1. organosilicate glass (SiCOH) with one methyl group to three Si (modelled as Si30C10O55H30), reaction Si-O + H2S → Si-SH + H-O of one molecule with one Si-O bond, at one 1.62 Å bond picked for a low transition state, with the attacked Si bonded to 4 O, and the leaving O to 2 Si at an angle of 122° to the bond, with the molecule beside it, before it reacts: r2SCAN+rVV10 (remark: the glass is a bond-switching model) leaving-group distance d(Si–O_lg) at the attacked Si 1.62 angstrom, Si···S separation of the attacked centre and the guest molecule's S 4.50 angstrom, distance between the S of the molecule and the transferred H 1.34 angstrom, distance of the transferred hydrogen atom from the leaving oxygen atom 4.56 angstrom
2. amorphous Si36F8O68 representing fluorosilicate glass (SiOF) with 7 at.% F, reaction Si-O + HBr → Si-Br + H-O of one molecule with one Si-O bond, at one 1.62 Å bond picked for a low transition state, with the attacked Si bonded to 1 F and 3 O, and the leaving O to 2 Si at an angle of 133° to the bond, at the transition state: r2SCAN+rVV10 (remark: the glass is a bond-switching model) leaving-group distance d(Si–O_lg) at the attacked Si 1.84 angstrom, Si···Br separation of the attacked centre and the guest molecule's Br 2.57 angstrom, distance between the Br of the molecule and the transferred H 2.05 angstrom, distance of the transferred hydrogen atom from the leaving oxygen atom 1.02 angstrom
3. Si40O40N18C10H14 model of amorphous SiOCN with 11 at.% hydrogen, reaction Si-O + HBr → Si-Br + H-O of one molecule with one Si-O bond, at one 1.61 Å bond picked as typical, with the attacked Si bonded to 2 O, 1 N and 1 C, and the leaving O to 2 Si at an angle of 152° to the bond, with the molecule beside it, before it reacts: r2SCAN+rVV10 (remark: the glass is a bond-switching model) leaving-group distance d(Si–O_lg) at the attacked Si 1.61 angstrom, Si···Br separation of the attacked centre and the guest molecule's Br 7.16 angstrom, distance between the Br of the molecule and the transferred H 1.44 angstrom, distance of the transferred hydrogen atom from the leaving oxygen atom 6.01 angstrom
4. vitreous Y2Si2O7, reaction Si-O + NH3 → Si-NH2 + H-O of one molecule with one Si-O bond, at one 1.65 Å bond picked for a low product, with the attacked Si bonded to 4 O, and the leaving O to 1 Si and 2 Y at angles of 92° and 122° to the bond, in the product: r2SCAN+rVV10 (remark: a learned potential made the glass; other bonds change too) leaving-group distance d(Si–O_lg) at the attacked Si 3.25 angstrom, Si···N separation of the attacked centre and the guest molecule's N 1.74 angstrom, distance between the N of the molecule and the transferred H 3.21 angstrom, distance of the transferred hydrogen atom from the leaving oxygen atom 0.97 angstrom